Computed values

| Formula | Space group | Case | Method | Remark | Ideal strength under uniaxial strain (first maximum of the true stress) [GPa] | Engineering strain corresponding to the ideal tensile strength [%] | Ideal strength normalized by the longitudinal modulus |
|---|---|---|---|---|---|---|---|
| CoAl | Pm-3m | in uniaxial strain normal to (100), lateral lattice held | r2SCAN meta-GGA | not checked against measurements; run without spin, though a magnetic state lies lower at the highest stress; in r2SCAN an instability sets in before the peak | 41.7 | 57 | 0.120 |